DFT results

We ran r2SCAN on Li5CoN2Br (space group No. 123) and found that its magnetic moment per atom is 0.00 Bohr magnetons per atom.
We ran r2SCAN+U on CsCoScF6 (space group C2/m) and found that its magnetic moment per atom is 0.00 Bohr magnetons per atom.
We ran r2SCAN+U on K4CoMo4O15 (space group P-1) and found that its magnetic moment per atom is 0.00 Bohr magnetons per atom.
We ran r2SCAN on TiNiIn5 (space group P4/mmm) and found that its magnetic moment per atom is 0.00 Bohr magnetons per atom.
We ran r2SCAN on Ti2NbV (space group No. 216) and found that its magnetic moment per atom is 0.06 Bohr magnetons per atom.
We ran r2SCAN+U on MnScF7 (space group P21) and found that its magnetic moment per atom is 0.00 Bohr magnetons per atom.
When LaV6Sn6 (space group P6/mmm) is calculated with r2SCAN, the magnetic moment per atom is 0.00 Bohr magnetons per atom.
We ran r2SCAN on Ba5In2As (space group No. 140) and found that its magnetic moment per atom is 0.04 Bohr magnetons per atom.
We ran r2SCAN+U on CeV3(BO3)4 (space group No. 155) and found that its magnetic moment per atom is 0.00 Bohr magnetons per atom.
We ran r2SCAN on ScFeRhIr (space group No. 216) and found that its magnetic moment per atom is 1.18 Bohr magnetons per atom.
We ran r2SCAN+rVV10 on FePd2Te6 (space group No. 12) and found that its magnetic moment per atom is 0.00 Bohr magnetons per atom.
When ZrTi2ZnN (space group No. 123) is calculated with r2SCAN, the magnetic moment per atom is 0.20 Bohr magnetons per atom.
When K4Np3ZrS8 (space group No. 166) is calculated with r2SCAN+rVV10, the magnetic moment per atom is 0.00 Bohr magnetons per atom.
We ran r2SCAN+U on RbMnF4 (space group P21/c) and found that its magnetic moment per atom is 0.67 Bohr magnetons per atom.
When BaMnPuO6 (space group No. 163) is calculated with r2SCAN, the magnetic moment per atom is 0.56 Bohr magnetons per atom.
When LiNp2I8 (space group No. 2) is calculated with r2SCAN+rVV10, the magnetic moment per atom is 0.64 Bohr magnetons per atom.
We ran r2SCAN+U on Mn3F10 (space group No. 2) and found that its magnetic moment per atom is 0.00 Bohr magnetons per atom.
When Nb6FeRh (space group No. 139) is calculated with r2SCAN, the magnetic moment per atom is 0.00 Bohr magnetons per atom.
When norbergite-type Fe3BO6 is calculated with r2SCAN+U, the magnetic moment per atom is 0.00 Bohr magnetons per atom.
When Mo2Pt9Zn (space group P4/mmm) is calculated with r2SCAN, the magnetic moment per atom is 0.22 Bohr magnetons per atom.
We ran r2SCAN+U on Li2TlCeBr6 (space group R3) and found that its magnetic moment per atom is 0.10 Bohr magnetons per atom.
When TaCoIrPt (space group No. 47) is calculated with r2SCAN, the magnetic moment per atom is 0.00 Bohr magnetons per atom.
When ZrTiSb (space group No. 62) is calculated with r2SCAN, the magnetic moment per atom is 0.00 Bohr magnetons per atom.
When Sr2ScNpS6 (space group No. 14) is calculated with r2SCAN, the magnetic moment per atom is 0.00 Bohr magnetons per atom.